Simulation summary

Task: estimate the rev-vdW-DF2//r²SCAN+rVV10 result for the reaction (O)2Ta(NMe2)3* + H2O → (O)2Ta(NMe2)2(OH)* + HNMe2 (co-reactant's ligand exchange; following O-H* + Ta(NMe2)5 → O-Ta(NMe2)4* + HNMe2 and then O-H* + O-Ta(NMe2)4* → (O)2Ta(NMe2)3* + HNMe2; the grafted Ta is bonded to two O of the surface) on OH-terminated amorphous SiO₂ (4.1 OH nm⁻²) (1.45 nm² cell) (remark: r2SCAN+rVV10 missed its lab check on barriers; a higher saddle may lie on the way; one patch of a glass that a learned potential made).
Answer: activation energy from the adsorbed state 0.55 eV, ΔE_TS (vs. separated reactants) -0.21 eV, reverse activation energy relative to the adsorbed products 1.07 eV and overall barrier for reaction and desorption, taken as the largest uphill energy difference from any earlier to any later state 0.97 eV

Task: estimate the rev-vdW-DF2//r²SCAN+rVV10 result for the etch step (*Ge)SiCl3 + HF(g) + H2O(g) → *GeH + H2O(g) + SiCl3F(g) (HF breaking the last Si-Ge back bond, with H2O as the proton's relay) on Ge(111):H (1 H per top Ge) (1.25 nm² cell) (remark: r2SCAN+rVV10 missed its lab check on barriers).
Answer: activation energy from the adsorbed state 1.50 eV, ΔE_TS vs. isolated reactants 0.74 eV and reverse activation energy relative to the adsorbed products 1.80 eV